{"compound": "monoclinic Na2BiSbSe4", "space_group": "P2/m, No. 10", "method": "DFT (r2SCAN)", "total magnetic moment per atom [μB/atom]": 0.00}